Simulation summary

## α-cristobalite SiO$_{2}$(101) with a single-silanol density of 4.9 nm⁻², reaction O-Zr(NEtMe)3* → O-Zr(NEtMe)(NMeCHMe)* + HNEtMe (hydrogen transfer between ligands; following O-H* + Zr(NEtMe)4 → O-Zr(NEtMe)3* + HNEtMe; the grafted Zr is bonded to one O and one OH of the surface), 1.63 nm² cell
transition-state theory on rev-vdW-DF2//r2SCAN+rVV10 results
remark: not checked against measurements; the products lie above the transition state
log10 of the barrier-crossing rate constant (k in s⁻¹) at 100 °C: -2.4
log10 of the barrier-crossing rate constant (k in s⁻¹) at 200 °C: 0.8
log10 of the barrier-crossing rate constant (k in s⁻¹) at 300 °C: 3.0
log10 of the barrier-crossing rate constant (k in s⁻¹) at 400 °C: 4.5